Computed values

Within OFR2, Ti4BN3 (space group Pm-3m, No. 221) is found to have an enthalpy of formation of -1.7 eV per atom.
VNb2TaC4 (space group Pmmm) was studied in DFT-r2SCAN, where its enthalpy of formation equals -0.6 eV per atom.
ordered La3Tl2Al0.5Ga0.5 (space group C2/m, No. 12) was studied in DFT (LDA) (remark: doubtful: it includes the strain energy of another functional's geometry), where its enthalpy of formation equals -0.5 eV per atom.
ordered Y2Se1.5S0.5Te (space group C2, No. 5) was studied in DFT (LDA), where its enthalpy of formation equals -1.8 eV per atom.
Within SCAN+rVV10, NaInSeTe (space group I2_12_12_1, No. 24) (remark: doubtful: it includes the strain energy of another functional's geometry) is found to have an enthalpy of formation of -0.8 eV per atom.
ordered Cd0.2Hg0.2Zn0.6S0.6Te0.4 (space group Cm, No. 8) was studied in mBEEF (remark: doubtful: it includes the strain energy of another functional's geometry), where its enthalpy of formation equals -0.6 eV per atom.
Within DFT-PBEsol, Ti2AlC (space group R3m) is found to have an enthalpy of formation of -0.7 eV per atom.
Al4PN2Sb (space group Pm, No. 6) was studied in DFT-r2SCAN, where its enthalpy of formation equals -0.7 eV per atom.